Simulation summary

| Compound | Case | Functional | Remark | Result |
|---|---|---|---|---|
| Pt(111) without adsorbates | one impact of a neutral 6.8 eV Xe atom, incident at 30° from the normal, on a line that passes 1.75 Å from Pt at the top and 1.50 Å from Pt at the top, slab at 0 K, depths below the host's highest atom, negative above it | r²SCAN molecular dynamics | one trajectory, not a mean | slab kinetic energy at 1.3 fs 0.00 eV; slab kinetic energy at 24 fs 0.00 eV; slab kinetic energy at 44.4 fs 0.00 eV; slab kinetic energy at 64.9 fs 0.00 eV; slab kinetic energy at 86.4 fs 0.09 eV; slab kinetic energy at 96.3 fs 0.37 eV |
| bare W(100) | one impact of a neutral 25 eV He atom, incident along the normal, on a line that passes 0.35 Å from W 1.5 Å below the top and 1.87 Å from W 3.1 Å below the top, slab at 0 K, depths below the host's highest atom, negative above it | r²SCAN molecular dynamics | one trajectory, not a mean | slab kinetic energy at 76.4 fs 0.73 eV |
| pristine Si(100) in the p(2×2) asymmetric-dimer structure | one impact of a neutral 15 eV Ar atom, incident along the normal, aimed at a point 0.1 Å from the highest Si atom, on a line that passes 0.10 Å from Si at the top and 1.82 Å from Si 1.4 Å below the top, slab at 0 K, depths below the host's highest atom, negative above it | r²SCAN molecular dynamics | one trajectory, not a mean | slab kinetic energy at 74.3 fs 7.51 eV; slab kinetic energy at 114.9 fs 3.73 eV; slab kinetic energy at 198.9 fs 4.05 eV; slab kinetic energy at 267.9 fs 3.69 eV; slab kinetic energy at 366.9 fs 3.22 eV; slab kinetic energy at 432.9 fs 5.03 eV |